## TlSeS (C2, No. 5)
r²SCAN+rVV10 results
magnetic moment per atom: 0.0 μB per atom

## Lu₂IrGe₂ (lutetium iridium germanide) (C2/m, No. 12)
r²SCAN results
magnetic moment per atom: 0.0 μB per atom

## Li2Ag7Ga3 (I4/mmm)
r²SCAN results
magnetic moment per atom: 0.0 μB per atom

## Hf₃Sn intermetallic (Cmcm, No. 63)
r²SCAN results
magnetic moment per atom: 0.0 μB per atom

## CaPbTi₂O₆ (calcium lead titanium oxide) (Pmc2₁, No. 26)
GGA-PBEsol results
magnetic moment per atom: 0.0 μB per atom

## Ga2SbAs (I-42d)
HSE06+D3 results
magnetic moment per atom: 0.0 μB per atom

## Bi₂FeO₆ (bismuth iron oxide) (P312, No. 149)
r²SCAN+U results
magnetic moment per atom: 0.5 μB per atom

## Ti₂NiSi₂ (titanium nickel silicide) (Immm, No. 71)
r²SCAN results
magnetic moment per atom: 0.0 μB per atom

## HfMoP (hafnium molybdenum phosphide) (P6̄2m, No. 189)
r²SCAN results
magnetic moment per atom: 0.0 μB per atom

## chromium(III) oxyhydroxide (Pmn2₁, No. 31)
r²SCAN+U results
magnetic moment per atom: 0.0 μB per atom

## CsK(ClO₄)₂ (R3̄m, No. 166)
r²SCANh results
magnetic moment per atom: 0.0 μB per atom

## SrLa₃Te₄ (strontium lanthanum telluride) (R3̄m, No. 166)
r²SCAN+rVV10 results
magnetic moment per atom: 0.0 μB per atom